DFT results

With HSE06 hybrid DFT, we obtain for tetragonal ordered Cs0.5Na0.5HI2 (No. 97) an electron effective mass of 0.37 m_e.
With mTASK, we obtain for rhombohedral PdBa2Se (No. 166) an electron effective mass of 0.40 m_e.
Calculations on InGa4Al3As8 (R3m) with DFT (PBEsol) yield an electron effective mass of 0.04 m_e.
With HISS+SOC, we obtain for monoclinic Hg2Be3Se3Te2 (No. 8) an electron effective mass of 0.19 m_e.
With TASK, we obtain for tetragonal Hg2AgBS4 (No. 82) an electron effective mass of 0.16 m_e.
With DFT (PBEsol), we obtain for monoclinic Cd2MgSeTe2 (No. 8) an electron effective mass of 0.10 m_e.
Calculations on tetragonal ordered Rb0.5K0.5MgSb (No. 99) with DFT (PBEsol) yield an electron effective mass of 0.28 m_e.
Calculations on tetragonal lithium gallium selenide (LiGaSe2) (No. 122) with HSE06 hybrid DFT yield an electron effective mass of 0.26 m_e.
Calculations on tetragonal ordered Cd0.6Zn0.4Te (No. 119) with TASK yield an electron effective mass of 0.14 m_e.
With WC, we obtain for rhombohedral LuNaSb2O6 (No. 146) (remark: doubtful: it relaxed to a cell whose proportions differ from the given one's by over 8%) an electron effective mass of 0.48 m_e.
With DFT (PBEsol), we obtain for rhombohedral MgCa3C4N8 (No. 166) an electron effective mass of 0.60 m_e.
With r2SCAN meta-GGA, we obtain for orthorhombic Ag2SiS2Te (No. 44) (remark: doubtful) an electron effective mass of 0.18 m_e.
With HLE17, we obtain for MgHg3SeTe3 (R3m) (remark: doubtful: the gap is so narrow that the bands may be inverted) an electron effective mass of 0.03 m_e.
Calculations on triclinic CdZn5S2Se4 (No. 1) with r2SCAN meta-GGA yield an electron effective mass of 0.14 m_e.
Calculations on YAuO2 (R-3m) with mBJ yield an electron effective mass of 0.47 m_e.
With r2SCAN meta-GGA, we obtain for monoclinic BiSbIn2S6 (No. 6) an electron effective mass of 0.32 m_e.